Calculated properties

rev-vdW-DF2 predicts that the bond-breaking step CH3OH* → CH3O* + H* on fluorine-precovered iridium (111), 13.6 F nm⁻² (surface cell area 1.03 nm²) (remark: this method missed its lab check on clean surfaces' barriers; any barrier to entering the layer is left out) has an apparent activation energy relative to the gas-phase reactant of -0.26 eV.
rev-vdW-DF2 predicts that SiO* → O* + Si* on O-precovered Mo(110) (10.7 O atoms/nm²) (surface cell area 1.12 nm²) (remark: this method missed its lab check on clean surfaces' barriers; the layer has a lower arrangement that the search missed; the saddle has no imaginary mode on a rigid slab; the layer rearranges into a higher form than its reference, and a lower one may exist; any barrier to entering the layer is left out) has an apparent activation energy relative to the gas-phase reactant of -2.07 eV.
RPBE//rev-vdW-DF2 gives the reaction cyclo[CH(CH(CH3)2)CH2CH2CH(CH3)CH2CH2]* → cyclo[C(CH(CH3)2)CH2CH2CH(CH3)CH2CH2]* + H* on Ru(10-15) an apparent activation energy relative to the gas-phase reactant of 1.45 eV.
r2SCAN+rVV10//rev-vdW-DF2 gives the reaction Rh(acac)(CO)2* → Rh(acac)(CO)* + CO* on Rh(111) precovered with 10.2 O per nm² (1.57 nm² cell, acac: acetylacetonate) (remark: the same calculation in rev-vdW-DF2 missed its lab check on clean surfaces' barriers; any barrier to entering the layer is left out; DFT didn't follow the whole path; the slab's lower magnetic state isn't used) an apparent activation energy relative to the gas-phase reactant of -1.22 eV.
RPBE//rev-vdW-DF2 gives the elementary step HCN* + * → CH* + N* on θ-CuAl2(001) with Al termination an apparent activation energy relative to the gas-phase reactant of -0.10 eV.